| compound | symmetry | system | theory | remark | result |
|---|---|---|---|---|---|
| titanium trialuminide | I4/mmm | Be on the Al site, lowest of the nonequivalent sites, elemental-reference or zero-vacancy-energy bounds for the rich limits, equilibrium with other compounds disregarded | RPBE on r2SCAN geometries | not checked against measurements | solution energy (Ti-rich, Be from bulk Be) 0.40 eV; solution energy (Al-rich, Be from bulk Be) 0.92 eV |
| interstitial H in the near-interface region of the HfO2/Ga-terminated GaAs(001) system | - | 0.7 Å into the amorphous HfO2 from interface 2, the lower cation-terminated (001) face of GaAs against HfO2, bonded to 1 O at charge +1, bonded to 1 O at charge -1 | TASK | one site in one model; the H stays a proton, with its electrons on the stack's own atoms; the same calculation in HSE06 missed its lab check | effective correlation energy U (charge 0) -1.04 eV |